Within PET-OMat-S (machine-learned potential), Ag2AlNi (space group F-43m, no. 216) (remark: without LO-TO splitting) is found to have a highest zone-center phonon frequency of 219 cm-1.
AlRhRuTa (space group P4mm, no. 99) was studied in rSCAN, where its calculated band gap equals 0.00 eV.